Calculated properties

| Compound | Space group | Case | Functional | Remark | Result | lab value |
|---|---|---|---|---|---|---|
| CuNi₂Ru | P4/mmm, No. 123 | - | DFT-HSE06 | doubtful: it includes the strain energy of another functional's geometry | formation energy 0.2 eV atom⁻¹ | - |
| CaMgGa2Al | - | (100) film, about 11 Å thick, with Ge for the outermost Al | DFT-PBEsol | - | vacuum work function 3.8 eV | - |
| Ga2AlP3 | F222 | - | DFT-PBEsol | - | V/N 16 Å³/atom | - |
| GaInCu₂Pd₂Hf₂ | P4̄m2, No. 115 | neutral indium-on-gallium antisite defect (InGa), 32-site supercell | DFT-r2SCAN | - | mean density of states in a window of roughly ±0.4 eV centred on EF 0.357 states/eV per atom | - |
| Al₂NiSr | R3̄m, No. 166 | - | DFT-PBEsol | - | mean density of states in a window of roughly ±0.2 eV centred on EF 0.758 states/eV per atom; average vF 3.955 10⁵ m/s; Voigt–Reuss–Hill shear modulus 35.57 GPa; isotropic Young's modulus in the Voigt–Reuss–Hill (VRH) scheme 88.67 GPa; c11 151.7 GPa; c12 33.85 GPa | - |
| Zn₂CdMg₂Se₅ | Imm2, No. 44 | - | DFT-HSE06 | - | V/N 26 Å³/atom | - |
| IrTiSi | Pnma, No. 62 | gold substitutional on iridium (AuIr), 1 in every 8 substituted | DFT-HSE06 | - | energy of substitution 2.0 eV | - |
| Pd₇SiAl₈ | Cmmm, No. 65 | pair in the middle configuration | DFT-r2SCAN | - | minimum distance between the two silicon atoms 4.313 angstrom | - |
| Al₂HfSc₄ | R3̄m, No. 166 | - | DFT-r2SCAN | - | mean density of states in a window of roughly ±0.2 eV centred on EF 0.953 states/eV per atom | - |
| (100) Ru₂HoGe₂ surface | I4/mmm, No. 139 | thickness t = 8.4 Å | DFT-PBEsol | - | near-EF spin polarization -46.98 %; max. atomic spin moment ms 3.611 μB | - |
| Ga₂In₅P₃As₄ | Cm, No. 8 | neutral missing arsenic atom (VAs) (site 2 of 4), 42-site supercell | DFT-PBEsol | doubtful: the moment doesn't fit the electron count, so bands are partly filled on this k-mesh | calculated gap between the highest occupied and lowest unoccupied levels 0.000 eV | - |
| Ca4MgS5 | Immm | - | DFT-PBEsol | - | V/N 21 Å³/atom | - |
| (010) GaIn₂P₂Sb surface | Cm, No. 8 | thickness t = 8.4 Å | DFT-HSE06 | - | ionization potential (IP) 5.3 eV | - |
| Nb₂Ta₅C₇ | R3̄m, No. 166 | boron substitutional on carbon (BC) (site 2 of 4), 14.3% B-doped | DFT-r2SCAN | - | cell parameter a 3.171 angstrom; c-axis lattice parameter 54.41 angstrom; mean dopant-site bond length (CN = 6) 2.269 angstrom; ΔV/V (per-atom volumes) 1.194 % | - |
| matlockite-type BiOBr | - | ultrathin sheet, 1-layer-thick film | mTASK | - | calculated direct gap Eg,dir 4.468 eV | bulk BiOBr (P4/nmm): smallest direct gap 3.0 eV (293 K, optical absorption) |
| Al₂Zn₃Se₆ | R3, No. 146 | tin substitutional on aluminum (SnAl) (site 1 of 2), 1 in every 8 substituted | BEEF-vdW | - | net μ_spin per cell 0.998 μB; max. atomic spin moment ms 0.178 μB | - |